Computed values

Formula  Space group  Case  Method  Remark  Isotropic ¹⁷⁷Hf hyperfine coupling a [MHz]  Axial ¹⁷⁷Hf hyperfine coupling b (A∥ = a + 2b) [MHz]
HfO2  Pca21  Sc on Hf's site, charge 0, spin 1/2, about C1 symmetry, nucleus: Hf with 7 O at 2.03 to 2.24 Å, 2.24 Å from the atom with the most spin  r2SCAN on HSE06 geometries  a lower, rearranged state exists; the electron may be partly the host's own; the isotropic part lacks core polarization  -14.7  0.25
tetragonal hafnium silicate  #141  silicon–nitrogen complex (Si$_\text{Hf}$–N$_\text{O}$), charge 0, spin 1/2, about Cs symmetry, nucleus: Hf with 7 O at 2.11 to 2.25 Å and 1 N at 2.41 Å, 2.41 Å from the atom with the most spin  DD-PBE0 on HSE06 geometries  the isotropic part lacks core polarization  -13.3  -0.68
hexagonal lanthana  #164  strontium–hafnium complex (Sr$_\text{La}$–Hf$_\text{La}$), charge +1, spin 1/2, about C1 symmetry, nucleus: Hf with 5 O at 2.01 to 2.12 Å, part of the defect, 3.1 Å from the atom with the most spin  PBEsol on HSE06 geometries  a lower, rearranged state exists; the isotropic part lacks core polarization  -10.8  -0.43
alpha-quartz silica  -  hafnium–hafnium complex (Hf$_\text{Si}$–Hf$_\text{Si}$), charge +1, spin 1/2, about C1 symmetry, nucleus: Hf with 4 O at 1.90 to 2.08 Å, part of the defect, 2.08 Å from the atom with the most spin  DD-PBE0 on HSE06 geometries  the isotropic part lacks core polarization  -28.4  4.09
HZO  #7  strontium–magnesium complex (Sr$_\text{Hf}$–Mg$_\text{Hf}$), polar orthorhombic phase, Hf and Zr in alternate (001) planes, charge -1, spin 1/2, about C1 symmetry, nucleus: Hf with 7 O at 2.05 to 2.27 Å, 4.56 Å from the atom with the most spin  PBEsol on HSE06 geometries  this charge is never the stable one; the isotropic part lacks core polarization  1.34  0.42
quartz-type germania  -  vacancy–hafnium complex (v$_\text{O}$–Hf$_\text{Ge}$), charge +1, spin 1/2, about C1 symmetry, nucleus: Hf with 5 O at 1.88 to 2.40 Å, part of the defect, 4.49 Å from the atom with the most spin  HSE06 hybrid DFT  this charge is never the stable one; the isotropic part lacks core polarization  0.11  0.02
cubic yttria  #206  nitrogen–hafnium complex (N$_\text{O}$–Hf$_\text{Y}$), charge -1, spin 1/2, on the Y site with 6 O at a mean 2.28 Å, about C1 symmetry, nucleus: Hf with 1 N at 2.03 Å and 5 O at 2.09 to 2.35 Å, part of the defect, 3.58 Å from the atom with the most spin  r2SCAN on HSE06 geometries  hardly checked against measurements for such a metal; the isotropic part lacks core polarization  11.0  -0.11